| Formula | Case | Method | Remark | Formation energy of the Cu self-interstitial [eV] |
|---|---|---|---|---|
| Cu self-diffusion along the coincidence interface of Cu(111) with Ti(0001) | surface cell ratio 4:3, misorientation 30°, Ti strain ε1 = -0.6%, ε2 = -0.6% | DFT (PBEsol) | the same calculation in r2SCAN missed its lab check; an idealized interface; may depend on the cell's width | 1.66 |